Calculated properties

1. monoclinic Au8AgIn2 (C2/m, monoclinic): PET-OMAD-S (machine-learned potential) (remark: without LO-TO splitting) highest phonon wavenumber at q = 0 (without LO–TO splitting) 145 1/cm
2. rhombohedral Pd6In (R-3, rhombohedral): PBEsol (remark: without LO-TO splitting) highest phonon wavenumber at q = 0 (without LO–TO splitting) 200 1/cm
3. monoclinic Pb5CdSe6 (C2/m, monoclinic): PET-OMat-S (machine-learned potential) (remark: without LO-TO splitting) highest phonon wavenumber at q = 0 (without LO–TO splitting) 145 1/cm
4. monoclinic Cs2CaCd2Te4 (C2/m, monoclinic): PET-OMat-S (machine-learned potential) (remark: without LO-TO splitting) highest phonon wavenumber at q = 0 (without LO–TO splitting) 179 1/cm
5. monoclinic C4HClN2S2 (P21/c, monoclinic), at 0.5 GPa: PET-OMat-S+D3(BJ) (machine-learned potential) (remark: without LO-TO splitting) highest phonon wavenumber at q = 0 (without LO–TO splitting) 3107 1/cm
6. orthorhombic In2CrTeO8 (Cmmm, orthorhombic): PET-OMat-S (machine-learned potential) (remark: without LO-TO splitting) highest phonon wavenumber at q = 0 (without LO–TO splitting) 729 1/cm
7. monoclinic PbCaFeN2 (C2/m, monoclinic): PET-OMat-S (machine-learned potential) (remark: without LO-TO splitting) highest phonon wavenumber at q = 0 (without LO–TO splitting) 631 1/cm
8. PdTl2F6 (P-3m1): BEEF-vdW (remark: without LO-TO splitting) highest phonon wavenumber at q = 0 (without LO–TO splitting) 519 1/cm
9. monoclinic C7H12Cl6N6O6 (C2, monoclinic), at 1 GPa: rVV10 (remark: without LO-TO splitting) highest phonon wavenumber at q = 0 (without LO–TO splitting) 3588 1/cm
10. monoclinic In4S2Se3Te (Pm, monoclinic): rev-vdW-DF2 (remark: without LO-TO splitting) highest phonon wavenumber at q = 0 (without LO–TO splitting) 284 1/cm
11. Cu3BrI2 (Imm2): PBEsol (remark: without LO-TO splitting) highest phonon wavenumber at q = 0 (without LO–TO splitting) 167 1/cm
12. orthorhombic V5Re6Si (Cmmm, orthorhombic): MACE-MPA-0 (machine-learned potential) (remark: without LO-TO splitting) highest phonon wavenumber at q = 0 (without LO–TO splitting) 332 1/cm
13. monoclinic tin(IV) fluoride (C2/c, monoclinic), at 3 GPa: rVV10 (remark: without LO-TO splitting) highest phonon wavenumber at q = 0 (without LO–TO splitting) 509 1/cm
14. tetragonal CaAuZn2Ga (I4mm, tetragonal): HSE06 (remark: without LO-TO splitting) highest phonon wavenumber at q = 0 (without LO–TO splitting) 191 1/cm
15. monoclinic Au5In (P2/m, monoclinic): PET-OMat-S (machine-learned potential) (remark: doubtful; without LO-TO splitting) highest phonon wavenumber at q = 0 (without LO–TO splitting) 126 1/cm
16. monoclinic Ge2Si7C3 (Cm, monoclinic): PET-MAD-S 1.6 (machine-learned potential) (remark: without LO-TO splitting) highest phonon wavenumber at q = 0 (without LO–TO splitting) 775 1/cm